DFT results

Q: What does PBE+D3(BJ) give for S substituting for Se in HfTeSe (space group P3m1) (1 in 9)?
A: The mean density of states in a window of roughly ±0.4 eV centred on E$_F$ is 0.219 states/eV per atom.

Q: What does optB86b-vdW give for a Sb$_{S}$ center (site 1 of 3) in Zr$_2$S$_3$Te (space group P3m1) (1 in every 12, with +3% equibiaxial strain parallel to (0001) in the ordered crystal's frame) (remark: doubtful: the average over energy may be far from the value at the Fermi level itself, and can even change the other way)?
A: The mean density of states in a window of roughly ±0.4 eV centred on E$_F$ is 0.429 states/eV per atom.

Task: estimate the PBE result for a Va$_{C}$ (q = 0) center (site 1 of 5) in TaC (space group P3m1) (30-atom supercell).
Answer: mean density of states in a window of roughly ±0.4 eV centred on E$_F$ 0.457 states/eV per atom

Q: What does LAK give for a Nb$_{i}$ (q = 0) center in MoNbSe$_3$Te (space group P3m1) (24-atom supercell) (remark: doubtful: the average over energy may be far from the value at the Fermi level itself, and can even change the other way)?
A: The mean density of states in a window of roughly ±0.4 eV centred on E$_F$ is 0.492 states/eV per atom.

Task: estimate the PBEsol result for Al$_4$NiCoFe$_2$ (space group P4/mmm).
Answer: mean density of states in a window of roughly ±0.4 eV centred on E$_F$ 0.542 states/eV per atom

Task: estimate the LDA result for TiY$_3$O$_6$ (space group P-62m).
Answer: mean density of states in a window of roughly ±0.4 eV centred on E$_F$ 0.432 states/eV per atom, spin polarization near E$_F$ 39.57 % and largest atomic spin magnetic moment 0.467 Bohr magnetons

Q: What does LDA give for a Hg$_{In}$ center in zinc blende BiIn (1 in every 16 substituted)?
A: The mean density of states in a window of roughly ±0.4 eV centred on E$_F$ is 0.204 states/eV per atom.

Task: estimate the PBEsol result for a Si$_{i}$ (q = 0) center in BaSi$_2$ (space group P6/mmm) (36-atom supercell).
Answer: mean density of states in a window of roughly ±0.4 eV centred on E$_F$ 0.524 states/eV per atom